Calculated properties

Formula; Symmetry; Method; Remark; Result
cubic PdCu4Ga; F-43m; DFT (PBEsol); -; formation energy -0.06 eV per atom
orthorhombic La2Co4MgZn; Amm2; PET-OMat-S (machine-learned potential); without LO-TO splitting; highest zone-center phonon 272 cm⁻¹